At the TASK level, Na2BaSnCl6 (R3, #146) shows a theoretical E_g of 5.30 eV.